{"formula": "gaseous MgCp2", "case": "name: bis(cyclopentadienyl)magnesium", "xc": "CCSD(T)//ωB97X-D3(BJ)", "remark": "not checked against measurements; the ion is at best metastable", "AEA [eV]": -0.32, "anion VDE [eV]": 1.13}
{"formula": "gaseous Mg(EtCp)(NH2)", "case": "name: amido(ethylcyclopentadienyl)magnesium", "xc": "PBE0-D3(BJ)//ωB97X-D3(BJ)", "remark": "not checked against measurements; the ion is at best metastable", "AEA [eV]": 0.05, "anion VDE [eV]": 0.63}